Simulation summary

[hybrid DFT (HSE06)] CaBi2F8 (I4/mmm), (100) surface, 8.4 Å film: computed bandgap energy = 5.92 eV
[hybrid DFT (HSE06)] Cd5PbS3Se3 (#8), neutral cadmium vacancy (site 3 of 5), 36-atom supercell, elemental reference states: E_f = 3.30 eV
[DFT (r2SCAN)] Pt2TiPdSiGe (P4mm): mean density of states in a window of roughly ±0.4 eV centred on E_F = 0.617 states/eV per atom, ΔE_mix vs. P4mm Pt2Pd2SiGe and P4mm Pt2Ti2SiGe = 123.7 meV atom⁻¹
[r2SCAN+SOC] In5Ir2Ba(100) surface (#71), thickness t = 10.9 Å (remark: doubtful: it includes the strain energy of another functional's geometry): surface energy = 0.93 J/m^2
[DFT (r2SCAN)] Au4PdSc(010) surface (#12), thickness t = 12.9 Å: mean distance to the closest neighbouring atom = 2.823 angstrom, film thickness (nucleus to nucleus) = 11.55 angstrom, closest atom–atom distance = 2.822 angstrom
[PET-OMat-S (machine-learned potential)] Y4Sb3Bi (Pm-3m): E_f = -1.09 eV atom⁻¹
[DFT (r2SCAN)] Ni2Y2Si (#12): volume = 17.8 Å³ per atom
[DFT-PBEsol] TaVFe (P4/nbm): mean density of states in a window of roughly ±0.4 eV centred on E_F = 1.321 states/eV per atom
[DFT (LDA)] wadsleyite (Mg2SiO4) (Imma), Sb substituting for Si, 1 in 4: computed largest energy gap near the Fermi level = 2.466 eV, computed E_LUMO − E_HOMO = 0.000 eV [observed: undoped Mg2SiO4 (forsterite, Pnma): band gap 8.7 eV (300 K, normal-incidence specular reflectance)]
[DFT (LDA)] NiPtBi3 (P21/m): volume = 22.5 Å³ per atom
[hybrid DFT (HSE06)] Sr2Pt4Zn3Ga (P-4m2), neutral Pt-on-Zn antisite (5-fold site), 30-atom cell: mean density of states in a window of roughly ±0.4 eV centred on E_F = 0.276 states/eV per atom
[hybrid DFT (HSE06)] Ca2MnBiO6 (C2/m) (remark: not the ground state): magnetic moment per atom = 0.37 μ_B/atom
[hybrid DFT (HSE06)] BiAgBa(11-20) surface (#187), thickness t = 4.9 Å (remark: doubtful: it includes the strain energy of another functional's geometry): surface energy = 0.57 J/m^2
[DFT-PBEsol] Sc3RhAl3Si2 (P-62m), Sn substituting for Al, 1 in 9: ΔE_sub = 0.85 eV
[DFT (r2SCAN)] ordered Ba1.5Ca0.5AuO2Cl (#6): electron effective mass m* = 0.69 m_e
[r2SCAN+D3(BJ)] TiZnBaSe4 (#125): E_f = -1.46 eV atom⁻¹
[MACE-MPA-0 (machine-learned potential)] Tl2InTiCl6 (R-3), Mn substituting for Ti, 1 in 4: ΔE_sub = 1.37 eV
[DFT (r2SCAN)] ordered PdTe0.5SeS0.5(100) surface (#4), thickness t = 12.2 Å (remark: doubtful: it includes the strain energy of another functional's geometry): surface energy = 0.44 J/m^2
[hybrid DFT (HSE06)] AuScSi (#187): computed bandgap energy = 0.00 eV
[HISS] Pd5Cu3 (Cmmm), neutral Pd vacancy (site 2 of 3), 32-atom cell: mean density of states in a window of roughly ±0.4 eV centred on E_F = 0.459 states/eV per atom
[HSE12] Bi2PdLa, (101) thin film, around 8 Å in thickness, indices relative to the ordered structure's axes: mean density of states in a window of roughly ±0.2 eV centred on E_F = 0.441 states/eV per atom
[DFT (LDA)] PdP2S6 (#5) (remark: doubtful: it includes the strain energy of another functional's geometry): E_f = -0.35 eV atom⁻¹
[SG4] AlLaTe2 (#6), phosphorus incorporated on the tellurium sublattice (next to 1 Al), 1 in every 12 substituted: computed E_LUMO − E_HOMO = 0.000 eV
[PET-OMat-S+D3(BJ) (machine-learned potential)] MgCaRb2Sb2 (#115), neutral antimony vacancy, 24-atom supercell, elemental reference states: E_f = 3.04 eV
[DFT-PBEsol] MoV3, (100) thin film, approximately 9 Å thick, {100} in cubic notation, with niobium replacing the outermost vanadium: work function Φ = 4.20 eV
[DFT-PBEsol] GaPtSi (#129), neutral silicon-on-gallium antisite defect, periodic cell with 24 atoms: mean density of states in a window of roughly ±0.4 eV centred on E_F = 0.283 states/eV per atom
[vdW-DF-cx] Ni3GeSe4 (#121) (remark: doubtful: it includes the strain energy of another functional's geometry): E_f = -0.09 eV atom⁻¹
[r2SCAN-L] Rh3La2Ge (#166): mean density of states in a window of roughly ±0.4 eV centred on E_F = 0.528 states/eV per atom
[DFT-PBEsol] Rb2CuAuCl6 (I4/mmm), neutral Rb vacancy, 40-atom cell (remark: doubtful): computed largest energy gap near the Fermi level = 0.475 eV, computed E_LUMO − E_HOMO = 0.000 eV
[hybrid DFT (HSE06)] Ni2Co(100) surface (#15), thickness t = 8.0 Å (remark: doubtful: it includes the strain energy of another functional's geometry): surface energy = 1.64 J/m^2
[DFT (r2SCAN)] PbZrO4(110) surface (#109), thickness t = 9.8 Å: valence band maximum below the vacuum level = 7.91 eV
[DFT-PBEsol] ordered Sc0.125In0.75Ga0.125N (#6), neutral nitrogen interstitial, 32-atom supercell, elemental reference states: E_f = 1.75 eV